DFT results

elemental silicon (Si) [Fd-3m, No. 227], ordered substitutional alloy with Ga occupying 1/16 of the Si sites, F-43m Si15Ga cell, zero net charge, (111)[11-2] shear deformation with all other strains free to relax; DFT (r2SCAN); normal strain εn across the shear plane at γ = 42%: -1.9 %; normal strain εn across the shear plane at γ = 45.5%: -2.6 %